W4MoSi [P4/nmm] by DFT-r2SCAN => mean atomic volume 15.2 Å³/atom
barium zinc tin selenide BaZnSnSe₄ [I222, No. 23] by DFT-r2SCAN => mean atomic volume 30.5 Å³/atom
ScFe2Ge [P63/mmc] by DFT-PBEsol => mean atomic volume 14.9 Å³/atom
ordered CrAs₀.₅P₀.₅ [Pmmn, No. 59] by DFT-r2SCAN => mean atomic volume 15.6 Å³/atom